Simulation summary

freestanding Hf0.5Zr0.5O2 membrane with (011) faces and 6 cation layers, derived from the polar oIII polymorph (Pca2_1), spontaneous polarization along c, Hf/Zr/Hf/Zr plane sequence, bare slab / r2SCAN+rVV10 (remark: not checked against measurements; it may have no barrier to the lower form; only metastable; the k-mesh can miss a band edge) / electron affinity from the bulk CBM at the positive polar surface 1.97 eV / Eea relative to the bulk conduction-band edge (negatively polarised face) 2.65 eV
freestanding HfO2 membrane with (101) faces and 8 cation layers, derived from the polar oIII polymorph (Pca2_1), polar axis: c, adsorbed H2O: 1 per face, cell area: 36 Å² / one-shot HSE06 on r2SCAN+rVV10 orbitals and geometries (remark: not checked against measurements; it may have no barrier to the lower form; sensitive to the arrangement of H; only metastable; the k-mesh can miss a band edge) / electron affinity from the bulk CBM at the positive polar surface 0.48 eV / Eea relative to the bulk conduction-band edge (negatively polarised face) 2.74 eV
a free-standing (100) film of 6 cation layers cut from rock salt (Fm-3m) ZnO, bare / one-shot HSE06 on r2SCAN+rVV10 orbitals and geometries (remark: not checked against measurements; the k-mesh can miss a band edge) / E_vac − E_CBM(bulk) averaged over both faces 3.54 eV
freestanding ZrO2 membrane with (001) faces and 8 cation layers, derived from the polar oIII polymorph (Pca2_1), polar along c, each face carrying 2 H2O per 27 Å² cell, with 1 H⁺ fewer on the positive face and 1 more on the negative face / one-shot HSE06 on r2SCAN+rVV10 orbitals and geometries (remark: not checked against measurements; sensitive to the arrangement of H; the k-mesh can miss a band edge) / electron affinity from the bulk CBM at the positive polar surface 1.24 eV / Eea relative to the bulk conduction-band edge (negatively polarised face) 0.59 eV
a free-standing (101) film of 2 cation layers cut from anatase (I41/amd) TiO2, bare / r2SCAN+rVV10 (remark: not checked against measurements; the k-mesh can miss a band edge) / E_vac − E_CBM(bulk) averaged over both faces 4.99 eV
freestanding (100)-oriented film of rocksalt MgO (Fm-3m, 8 cation layers thick), 2×2 slab, coverage of 2 HF per 35 Å² on each face / one-shot HSE06 on r2SCAN+rVV10 orbitals and geometries (remark: not checked against measurements; sensitive to the arrangement of H; the k-mesh can miss a band edge) / E_vac − E_CBM(bulk) averaged over both faces 0.76 eV
free-standing (100) film of 8 cation layers cut from body-centred tetragonal (P42/mnm) AlN, Miller indices referred to a 5.3 × 5.3 × 3.1 Å cell, clean surface / one-shot HSE06 on r2SCAN+rVV10 orbitals and geometries (remark: not checked against measurements; the k-mesh can miss a band edge) / E_vac − E_CBM(bulk) averaged over both faces 1.58 eV